1. potassium hexafluoroiridate(IV) (K<sub>2</sub>IrF<sub>6</sub>) (space group No. 164): GAM largest spin moment on one atom 0.720 μB
2. rhenium dioxide trifluoride (ReO<sub>2</sub>F<sub>3</sub>) (space group No. 14), Cl<sub>O</sub> (site 2 of 2), substitution level 1/16: r2SCAN+rVV10 substitution energy 1.47 eV
3. Ag2 Ge1 S2 Se1 (1 0 0) (space group No. 36), thickness t = 11.8 Å: HSE06 calculated smallest direct gap 2.043 eV
4. Ag2CO3 (space group P21/m), Mo substituting for Ag, 1 in 12: LDA (remark: doubtful: the moment doesn't fit the electron count, so bands are partly filled on this k-mesh) net spin moment of the cell 4.417 μB, largest spin moment on one atom 2.926 μB
5. Cd2 Hg3 Se6 Zn1 (space group No. 156), V<sub>Hg</sub><sup>0</sup> (site 2 of 3), 36-atom supercell: r2SCAN (remark: doubtful: the moment doesn't fit the electron count, so bands are partly filled on this k-mesh) net spin moment of the cell 0.792 μB, largest spin moment on one atom 0.098 μB
6. tungsten diarsenide (WAs<sub>2</sub>) (space group No. 36): vdW-DF2 calculated band gap 0.00 eV
7. Ge1 O4 Sn1 (space group No. 65), Ga<sub>Ge</sub>, substitution level 1/8: LDA calculated widest gap near the Fermi level 1.191 eV, calculated gap between filled and empty levels 0.000 eV
8. F2 Rb1 (space group No. 139): r2SCAN+SOC (remark: doubtful: the average over energy may be far from the value at the Fermi level itself, and can even change the other way) density of states within about 0.4 eV of the Fermi level 0.863 states/eV per atom